An O atom (bonded to 1 In, 1 Ga and 1 Zn; 3.16 Å from the defect) at an O vacancy (charge +2; the missing O was bonded to 1 In, 2 Ga and 1 Zn; nearest metals Ga at 2.1 Å, Ga at 2.2 Å, In at 2.5 Å, Zn at 2.8 Å and Ga at 3.7 Å) in amorphous InGaZnO4 of low density (5.53 g/cm³) was studied in r²SCAN (remark: such values missed their lab check; a learned potential made the glass), where its C_Q(¹⁷O) equals 5.45 MHz and its electric-field-gradient (EFG) asymmetry η equals 0.34.